DFT results

| crystal | symmetry | system | theory | result |
|---|---|---|---|---|
| Ag4BC | P4/mmm | - | r2SCAN | cell volume per atom 14.6 A^3/atom |
| PbTi3 | P63/mmc | - | GAM | ΔHf 0.03 eV/atom |
| Sc2AlN3 | I4/mmm | +2% biaxial strain in the (001) plane | HSE06 | strain along the (001) plane normal -1.279 % |
| Hf3S4Te2 | C2/m | - | rVV10 | cell volume per atom 26.8 A^3/atom |